Calculated properties

At the GGA-PBEsol level, the band of the bend of H bonded to two Si (mixed with the bend of SiH bonded to two Si; the higher in wavenumber of 2 such; one mode per cell) at the reacting site after the step H* + H* → H2(g) (with both atoms from the first of two neighbouring top atoms that aren't dimerised (SiH-H and SiH-H); each site atom also has an outer H) on Si(001)-(2×1) surface covered with adsorbed hydrogen (2.4 nm² per periodic cell) (remark: not checked against measurements; the product may have lower forms; rough, from few k-points) shows an infrared intensity (per cell, summed over both in-plane directions) of 12 km/mol.
According to GGA-PBEsol, the band of the bend of CH bonded to two C and Hf (mixed with the C-C stretch of CH bonded to two C and Hf; O-C stretch of CH3 bonded to O; the 2nd highest in wavenumber of 5 such; 6 modes per cell) at the reacting site after the step O-H* + Hf(MeCp)2Me(OMe) → O-Hf(MeCp)2(OMe)* + CH4 on α-cristobalite SiO2(101) with 4.9 single silanols per nm² (1.6 nm² cell) (remark: not checked against measurements; the product may have lower forms) has an infrared intensity (per cell, field normal to the surface) of 63 km/mol.